First-principles data

An oxygen divacancy (VO–VO) in monoclinic hafnia (P2_1/c) (charge -3, spin 1/2, on the O site with 4 Hf at a mean 2.20 Å and the O site with 4 Hf at a mean 2.20 Å, about Ci symmetry, nucleus: Hf with 5 O at 2.09 to 2.38 Å, 3.17 Å from the atom with the most spin, mean of 2 alike) was studied in HSE06 hybrid DFT (remark: hardly checked against measurements for such a metal; the orbital term is left out, and may be large; the isotropic part lacks core polarization), where its principal ¹⁷⁷Hf hyperfine value (smallest in size) equals 42.2 MHz, its principal ¹⁷⁷Hf hyperfine value (middle in size) equals 52.8 MHz and its principal ¹⁷⁷Hf hyperfine value (largest in size) equals 57.5 MHz.